Computed values

We ran r²SCAN on ScW2N4 (P-3m1) and found that its E_form is -0.75 eV atom⁻¹.
When Zn2PI (I-42d) is calculated with r²SCAN, the E_form is -0.45 eV atom⁻¹.